When recoil-free γ-ray resonance absorption by iridium-193 in Y3IrPd2Sn3 (P-62m) is calculated with r2SCAN meta-GGA, the quadrupole splitting (QS) at the Ir site is 0.86 mm/s, the electric field gradient V_zz at Ir is 5.55 ×10²¹ V/m² and the (V_xx − V_yy)/V_zz at the Ir site is 0.00.
We ran r2SCAN meta-GGA on recoil-free γ-ray resonance absorption by gold-197 in CoAu2Sn4 (C2/m) and found that its quadrupole splitting (QS) at the Au site is -2.10 mm/s, its electric field gradient V_zz at Au is -19.5 ×10²¹ V/m² and its (V_xx − V_yy)/V_zz at the Au site is 0.33.